{"compound": "(0 1 0)-oriented SiGeO4 surface", "space_group": "Cmmm", "system": "6.1-Å-thick slab", "method": "rigid-ion Morse (force field)", "surface energy σ [J/m²]": 1.68}